Compound  Space group  System  Theory  Remark  Result
the reaction SiH3N(C(CH3)(NCH(CH3)2))(CH(CH3)2)* → SiH2N(C(CH3)(NCH(CH3)2))(CH(CH3)2)* + H* on Si-terminated NiSi2(111)  -  -  r2SCAN+rVV10//rev-vdW-DF2  the same calculation in rev-vdW-DF2 missed its lab check; a lower, chelated state may have been missed  reaction barrier measured from the adsorbed reactant 0.66 eV
OH-terminated amorphous InGaZnO4 (6.9 OH nm⁻²)  -  surface O atom (bonded to Ga and In, and to Sn of the adsorbate; 0.3 Å below the adsorbate-free surface's top heavy atom) beside the adsorbed product of the step O-Sn(NMe2)3* + H2O → O-Sn(NMe2)2(OH)* + HNMe2 (earlier: Sn(NMe2)4 binds at O-H and loses NMe2 as HNMe2), surface coverage 0.86 nm⁻²  PBEsol ΔSCF on r2SCAN+rVV10 geometries  its lab check passed, but had no case like this; one small patch, and a learned potential made the glass; the surface is metastable, as it has a lower form; the product may have lower forms  EB(O 1s) (adsorbate-free surface E_vac = 0, calibrated to one experimental line) 535.03 eV; O 1s BE shift from the substrate signal 0.39 eV
gaseous CoEt(CO)4  -  name: tetracarbonyl(ethyl)cobalt  PBE0-D3(BJ)//ωB97X-D3(BJ)  not checked against measurements; the double hybrid and the other functionals disagree  vertical ionization energy 8.27 eV; adiabatic ionization potential 7.50 eV; adiabatic EA (anion rearranges during geometry optimization) 1.37 eV
clean GaN(11-20)  -  reaction AsH3(g) → AsH2* + H* (dissociative adsorption; AsH2 goes to the Ga atom and H to the N atom) at two bonded surface atoms (bare Ga and bare N), 1.14 nm² cell  rev-vdW-DF2//r2SCAN+rVV10  not checked against measurements  initial-state adsorption energy ΔE_ads (negative if energetically favourable) -0.72 eV; ΔE_rxn (separated reactants → product) -1.60 eV
S monomer on Cu(110)  -  -  transition-state theory on PBEsol with r2SCAN+rVV10's prefactor  the same calculation in r2SCAN+rVV10 missed its lab check on barriers  site-to-site jump frequency per path along the second-easiest direction at 25 °C 2.4e-06 s⁻¹; site-to-site jump frequency per path along the second-easiest direction at 100 °C 0.010 s⁻¹; site-to-site jump frequency per path along the second-easiest direction at 250 °C 130 s⁻¹; site-to-site jump frequency per path along the second-easiest direction at 400 °C 26000 s⁻¹
clean rutile TiO2(110)  -  C atom (in C2H5; bonded to 3 H and C) of the adsorbed product of the step ZnEt2 → ZnEt* + Et*, surface coverage 0.87 nm⁻²  r2SCAN on r2SCAN+rVV10 geometries  the product may have lower forms  Q_Bader of C (ground state) -0.01 e; Bader atomic charge q(C) in the core-hole final state, hole charge counted -1.14 e; Bader electrons gained by the adsorbate upon core-hole creation (overestimates the charge transfer) 0.24
amorphous Ga-Zn oxide (Ga:Zn = 1:5)  -  O atom (of a hydroxyl; neighbours Zn at 1.99 Å (which has 4 O), Zn at 2.09 Å (4 O), Zn at 2.10 Å (4 O); H at 0.968 Å; 0.97 Å from the defect) at interstitial H (charge +1; as a hydroxyl; nearest metals Zn at 2.4 Å, Zn at 2.6 Å, Zn at 2.6 Å, Zn at 3.0 Å and Ga at 3.0 Å)  r2SCAN with a full core hole  such values missed their lab check; a learned potential made the glass  O K-edge XAS onset shift vs. the same atom in the defect-free structure 1.63 eV; O K-edge absorption centroid shift relative to the same atom without the defect 0.61 eV
the reaction C2H5* → CH3CH* + H* on Hf/N-terminated HfN(100)  -  -  harmonic transition-state theory on r2SCAN+rVV10//rev-vdW-DF2  the same calculation in rev-vdW-DF2 missed its lab check on barriers  log10 kf(200 °C) in s⁻¹ -1.5; log10 kf(300 °C) in s⁻¹ 1.0; log10 kf(400 °C) in s⁻¹ 2.8; lg(k_rev/s⁻¹) at 300 °C, site-normalised, unit coverages 5.6
α-AlF3(01-12) at its sixfold site  -  reaction Al(CH3COO)* + F* + CH3COOH(g) → Al(CH3COO)2* + HF(g) at a top Al atom (originally bonded to 6 F), 1.92 nm² cell  rev-vdW-DF2//r2SCAN+rVV10  not checked against measurements; a state may be metastable  ligand-uptake reaction energy -0.29 eV
Mo(110) surface with θ_O = 0.5 ML in threefold hollow sites and (2×1) order  -  one impact of a neutral 35 eV Ar atom, incident along the normal, on a line that passes 0.97 Å from Mo 0.1 Å below the top and 1.70 Å from Mo at the top, slab at 0 K, depths below the host's highest atom, negative above it  r2SCAN molecular dynamics  one trajectory, not a mean  instantaneous separation r between the projectile and its nearest neighbour at 29.4 fs 1.67 Å; instantaneous separation r between the projectile and its nearest neighbour at 41.7 fs 2.02 Å; instantaneous separation r between the projectile and its nearest neighbour at 53.3 fs 2.06 Å; instantaneous separation r between the projectile and its nearest neighbour at 64.6 fs 2.60 Å; instantaneous separation r between the projectile and its nearest neighbour at 85.3 fs 3.37 Å; instantaneous separation r between the projectile and its nearest neighbour at 95.6 fs 3.73 Å
HF2⁻-induced cleavage of the Si-C bond of SiF3-C2H5 in water (cluster model of an as-deposited or plasma-treated low-k film)  -  3 additional explicit water molecules, 1 M etchant, associative mechanism  PBE0-D3(BJ)/SMD//B3LYP-D4  this method missed its lab check  Gibbs free energy of association of the separated reactants into the reactant complex at 25 °C 29.2 kJ/mol; G(TS1) − G(separated reactants) for Si–F formation at 25 °C 38.9 kJ/mol; Gibbs free energy of the first intermediate (adduct) relative to the separated reactants at 25 °C 12.0 kJ/mol; Gibbs free energy of TS2 (Si–F bond formation with H transfer) relative to the separated reactants at 25 °C 50.0 kJ/mol; ΔG(IM2) relative to isolated reactants (adduct, T = 25 °C) 49.1 kJ/mol; ΔG_TS3 (relative to separated reactants, Si-C breaking, H transfer, T = 25 °C) 120.8 kJ/mol
hydrogenated amorphous silicon (a-Si:H) containing 10% hydrogen (H12Si108 supercell)  -  reaction Si-H + NH3 → Si-NH2 + H2 of one molecule with one Si-H bond, at one 1.5 Å bond picked as typical, with the attacked Si bonded to H at 1.50, Si at 2.33, Si at 2.35 and Si at 2.48 Å, and the leaving H to 1 Si, before the molecule comes  r2SCAN+rVV10  a learned potential made the glass  Bader atomic charge Q of the attacked silicon centre 0.65 e; net Bader charge on the departing H -0.62 e
(0001)-oriented wurtzite-phase ZnO, surface-hydroxylated to 5.6 bridging OH groups/nm²  -  surface Zn atom (bonded to 4 O; 1.3 Å below the adsorbate-free surface's top heavy atom; one of 2 alike) beside intact adsorbed SiH2Cl2, surface coverage 0.92 nm⁻²  PBEsol ΔSCF on r2SCAN+rVV10 geometries  its lab check passed, but had no case like this; the slab has an unscreened polarization field; the slab's own field lowers the top's lines by roughly 0.2 eV against the substrate's; at best metastable, as a reacted form is lower; a bond of the surface opens  Zn 2p3/2 BE shift from the substrate signal 0.31 eV
cubic Y2O3  Ia-3  interstitial Ta, in the lowest form on its migration path  HSE06  not checked against measurements  relaxation volume for q = +2, EF at the VBM 13.1 Å3; relaxation volume of the defect with charge +2, electron chemical potential at the CBM 22.4 Å3
adsorbed Si2H6 reacting with adsorbed Br to give adsorbed SiH3SiH2 plus adsorbed HBr on the Si-terminated (10-12) surface of TaSi2 precovered with 7.9 Br per nm²  -  cell cross-section 1.53 nm^2  RPBE//rev-vdW-DF2  not checked against measurements; the surface itself rearranges; it may split as it lands; the layer rearranges into a higher form than its reference, and a lower one may exist; an adsorbed state may be short-lived; the layer has a lower arrangement that the search missed; may include a further rebuilding of the surface  ΔE of reaction with adsorbates at infinite separation 0.71 eV
Ni2Al3  P-3m1  (01-12) cleavage, Ni2Al3-type, both surfaces terminated by Ni and Al, cut at an interlayer spacing of 1.83 Å  r2SCAN+rVV10 on r2SCAN geometries  not checked against measurements; the indices depend on the axes' setting, which may be turned 180° about c from the usual one  relaxed cleavage energy (sum over both faces, 1×1 cell) 4.48 J m⁻²; sum of the unrelaxed surface energies of the two cleavage faces (γ1 + γ2) 4.62 J m⁻²; ideal cleavage strength (rigid separation, estimated at the opening where the r2SCAN stress peaks) 29.1 GPa